At the DFT (PBEsol) level, Al3 P2 Sb1 (I4̄m2) (biaxial ε∥ = -0.8%, (001) plane) shows a mean atomic volume of 22.9 Å³/atom.